RbSbSe3 [#2] / optB86b-vdW / density: 4.69 g/cm³